First-principles data

monoclinic ZrAlNb₂C₃ (Cm, #8)
functional: SCAN
remark: doubtful: it includes the strain energy of another functional's geometry
ΔEf: -0.4 eV/atom

ZrCu4Zn (F-43m), neutral Cu vacancy, 24-atom cell
functional: HSE06
DOS near EF (about ±0.4 eV): 0.294 states/eV per atom

tetragonal Cu₂ZnGeTe₄ (I-4, #82), hafnium atom occupying a zinc lattice site, 1 out of 4
functional: PBEsol
remark: doubtful
total spin magnetic moment of the cell: 0.370 Bohr magnetons
largest on-site spin moment: 0.115 Bohr magnetons

ZnBi2MnO6 (R3), neutral Zn-on-Bi antisite (site 1 of 2), 30-atom cell, from the pure elements
functional: HSE06
formation energy: 1.1 eV